| Formula | Symmetry | Functional | CIE L* | CIE a* | Colour coordinate b* | CIE 1976 a,b chroma |
|---|---|---|---|---|---|---|
| Ba2Mg15Al2 | R-3m, #166 | r2SCAN | 91 | 0.00 | 0.00 | 0.00 |